| crystal | space group | system | observed | theory | remark | result |
|---|---|---|---|---|---|---|
| LaAuGa2Al4 | P4/mmm, #123 | - | - | r2SCAN | - | elastic modulus C33 150.0 GPa; elastic modulus C44 62.45 GPa; ν_VRH 0.283; longitudinal acoustic velocity (polycrystalline average) 4.947 km/s; v_t (polycrystal) 2.723 km/s; Θ_D (elastic) 335.4 K |
| ZnP2 | R3m, #160 | - | - | rev-vdW-DF2 | - | lowest zone-centre optic mode frequency (negative when imaginary) 85.66 cm-1 |
| CrNi3 | P63/mmc, #194 | - | - | v2-sregTM | not the ground state | density of states within about 0.2 eV of the Fermi energy 1.157 states/eV per atom; spin polarization around the Fermi energy 75.72 %; highest spin moment of any atom 1.965 μ_B |
| ordered CdGe0.5Si0.5N2 | I-42m, #121 | - | - | mBJ | - | orientationally averaged effective hole mass (harmonic average) 1.753 m0 |
| hcp Gd | - | - | ordered moment 6.44 μB (single crystal, for Gd, local 4f moment by spin density integration, below saturation at unstated measurement temperature, excludes conduction electron polarization, polarized neutron diffraction) | PBEsol | - | density of states within about 0.2 eV of the Fermi energy 1.776 states/eV per atom; mean carrier speed at the Fermi energy 2.153 10⁵ m/s; spin polarization around the Fermi energy -32.56 %; highest spin moment of any atom 7.009 μ_B |
| chalcopyrite MgSnSb2 | - | - | - | HSE06 | doubtful: it includes the strain energy of another functional's geometry | formation energy from the elements -0.2 eV atom⁻¹ |
| ZrIn6 | Fm-3m, #225 | - | - | HSE06 | - | formation energy from the elements -0.1 eV atom⁻¹ |
| Ni7Co | R-3m, #166 | - | - | AM05 | - | density of states within about 0.2 eV of the Fermi energy 1.603 states/eV per atom; spin polarization around the Fermi energy -69.52 %; highest spin moment of any atom 1.840 μ_B |
| CuCd2ScTe4 | Aem2, #39 | - | - | r2SCAN | - | electron effective mass 0.39 m0 |
| Ca3Sn2O7 | I4/mmm, #139 | - | - | HSE06 | - | electron effective mass 0.34 m0 |
| Ti4Co3IrP4 | P-43m, #215 | - | - | PET-OMat-S (machine-learned potential) | - | volume 14 Å³/atom |
| SrNbF6 | Fm-3m, #225 | uniaxial strain ∥ [110]: -3.6%, transverse dimensions constant | - | PET-OMat-S (machine-learned potential) | - | E(ε) − E(0) 6.884 meV/atom; uniaxial tensile stress (negative in compression) -2.855 GPa |